DFT results

Formula, Space group, System, Theory, Remark, Result, lab value
rutile GeO2, P42/mnm, +4.5% shear strain between [001] and [110], GGA-PBEsol, doubtful: two programs disagree under PBEsol, theoretical lowest direct bandgap 1.422 eV, "unstrained GeO2 (rutile, P42/mnm): band gap 4.68 eV"
LaPtGe2Al, I4mm, -, GGA-PBEsol, -, K0 107 GPa, -
GaAlB3N5, R3m, -, GGA-PBEsol, -, theoretical lowest direct bandgap 3.296 eV, -
TiRuCoGa, F-43m, at 8 GPa, SevenNet-0 (machine-learned potential), -, lowest zone-center optical phonon frequency (negative if imaginary) 131.5 cm^-1, -
MgCN2, P63/mmc, -3.6% uniaxial strain along [1-100], HSE06, -, theoretical E_gap 4.79 eV, -
C5MoSi4, No. 156, -, HSE06, -, ΔEf -0.02 eV/atom, -
Zr2Nb4C3, P-3m1, -, HSE06, -, ΔEf -0.64 eV/atom, -
VGa2F4, I4/mmm, -, GGA-PBEsol, -, K0 62 GPa, -
CdMg2SeTe3Zn, No. 25, -, GGA-PBEsol, -, ΔEf -0.66 eV/atom, -
barium silver selenide (Ba2Ag2Se3), No. 12, -, GGA-PBEsol, -, atomic volume 27.2 Å3/atom, -
rubidium magnesium cadmium fluoride (Rb2MgCdF6), No. 225, "under biaxial strain of +2.25% in the (001) plane, other dimensions fixed", GGA-PBEsol, -, strain energy Es 7.059 meV per atom; average in-plane stress (tensile positive) 3.130 GPa, -
Al3AsInN3, No. 6, at 4 gigapascals, r²SCAN, -, lattice constant a 5.346 Å; b lattice parameter 3.358 Å; unit-cell parameter c 6.099 Å; mass per unit volume 4.743 g/cc; average nearest-neighbour interatomic distance 1.969 Å; shortest bond length from In to its first coordination sphere 2.174 Å, -
AuBSe2, No. 122, -, SOGGA11, -, atomic volume 18.5 Å3/atom, -
Pd2Cu2InSn intermetallic, No. 107, +0.8% equibiaxial strain in (110), r²SCAN, -, lattice strain Δd/d0 of the (110) planes -0.683 %, -
indium gallium nitride (In4Ga3N7), No. 160, -, GW (G0W0@r2SCAN), -, theoretical E_gap 0.70 eV, -
W2IrCo intermetallic, No. 123, fixed W2IrRh cell, r²SCAN, -, basal-plane resistivity due to electron-phonon scattering at 300 K 12.39 μΩ cm; phonon contribution to the c-axis resistivity at 300 K 19.03 μΩ cm; e-ph coupling constant 0.411; electronic mean free path at T = 300 K 7.311 nm, -
GeK2Mg3P4, No. 21, -, GGA-PBEsol, without LO-TO splitting, highest Γ-point phonon frequency 377 cm^-1, -
indium gallium antimonide (InGaSb2), No. 160, -, GGA-PBEsol, -, atomic volume 31.6 Å3/atom, -
MgN4Si2Zn, No. 82, -, GW (G0W0@HSE06), -, theoretical lowest direct bandgap 5.265 eV, -
2H-CuO2Y, -, "under biaxial strain of +1.6% in the (10-10) plane, other dimensions fixed", r²SCAN, -, average nearest-neighbour interatomic distance 1.954 Å; shortest bond length from Y to its first coordination sphere 2.297 Å; first-shell Y bond distance (max.) 2.312 Å, -
AuAgIn, P4/nmm, -, r²SCAN, -, atomic volume 19.3 Å3/atom, -
CaSr3S4, P4/mmm, -, MGGAC, doubtful, me* 0.43 m_e, -
Cu2F6Te, No. 148, -, B3PW91, -, theoretical E_gap 2.05 eV, -
Se2Si, No. 122, -, HSE06, -, theoretical E_gap 3.42 eV, Se2Si (phase not stated): band gap 2.4 eV